Calculated properties

[r²SCAN] AlPtU (space group P-62m, No. 189): nearest-neighbour bond length d(Pt–Al) = 2.64 Å, nearest-neighbour bond length d(U–Pt) = 2.95 Å